Computed values

We ran PBEsol+SOC on Fe substituting for Rh in Mg4RhCu3 (P4/mmm) (1 in 4) and found that its N(E) within ~0.4 eV of EF is 0.443 states/eV per atom, its net spin magnetisation per cell is 2.507 μB, its maximum local spin moment is 2.400 μB and its maximum absolute site-resolved orbital moment m_orb is 0.123 μB.
When a neutral Al-site vacancy (site 3 of 3) in Y2TiPt3Al4 (P-4m2) (supercell of 30 atoms) is calculated with HSE06, the N(E) within ~0.4 eV of EF is 0.550 states/eV per atom.
We ran LDA on Y3Ni7Ge4 (C2/m) and found that its N(E) within ~0.4 eV of EF is 0.705 states/eV per atom.
When a neutral vanadium-site vacancy in VCr3 (P4/mmm) (supercell of 32 atoms) is calculated with r²SCAN, the N(E) within ~0.4 eV of EF is 0.742 states/eV per atom.
We ran r²SCAN+rVV10 on Sb substituting for Mo (site 2 of 3) in TiMo3Se2Te6 (P3m1) (16.7% Sb) and found that its N(E) within ~0.4 eV of EF is 0.293 states/eV per atom.
We ran HISS on Cu on the Pt site (next to 4 Ge, 3 Pd and 3 Pt) in PdPt2NiGe2 (P3m1) (substituted fraction x = 1/12) and found that its N(E) within ~0.4 eV of EF is 0.229 states/eV per atom.
We ran r²SCAN+rVV10+SOC on Pb on the Al site in BaZn3Al4 (P4/mmm) (substituted fraction x = 1/16) and found that its N(E) within ~0.4 eV of EF is 0.309 states/eV per atom.
When a neutral F interstitial in TaSn2Pt2Se10 (P-3m1) (45-atom cell) is calculated with r²SCAN+D3(BJ), the N(E) within ~0.4 eV of EF is 0.143 states/eV per atom.
When W on the Hf site in Hf2ZrTiN4 (R-3m) (substituted fraction x = 1/8) is calculated with HSE06, the N(E) within ~0.4 eV of EF is 0.269 states/eV per atom.
We ran r²SCAN on Cl on the S site (next to 3 Ti) in TiPtS4 (P-3m1) (substituted fraction x = 1/16) and found that its N(E) within ~0.4 eV of EF is 0.314 states/eV per atom.
When K substituting for Sr in SrPd4In (F-43m) (12.5% K) is calculated with r²SCAN, the N(E) within ~0.4 eV of EF is 0.432 states/eV per atom.
When Sc2Zr3TiNb2C8 (C2/m) is calculated with PBEsol, the N(E) within ~0.4 eV of EF is 0.186 states/eV per atom, the maximum zone-centre phonon frequency ω_max of the modelled cell is 698.1 1/cm and the formation energy referenced to the Imma phases of ScZr2NbC4 and ScTi2NbC4 is 15.01 meV per atom.
When neutral antisite In on the Au sublattice in Sr2IrAuIn4 (Amm2) (supercell of 32 atoms) is calculated with PBEsol, the N(E) within ~0.4 eV of EF is 0.457 states/eV per atom.
When Sr3Zn2Sn2 (Immm) is calculated with PBEsol, the N(E) within ~0.4 eV of EF is 0.517 states/eV per atom.
When Tl3CdSb (P2_1/m) is calculated with HSE06, the N(E) within ~0.4 eV of EF is 0.390 states/eV per atom and the maximum zone-centre phonon frequency ω_max of the modelled cell is 85.92 1/cm.
When GeSi6C6Sn (Cm) is calculated with PBEsol (remark: doubtful: it relaxed to a cell whose proportions differ from the given one's by over 8%), the N(E) within ~0.4 eV of EF is 0.089 states/eV per atom.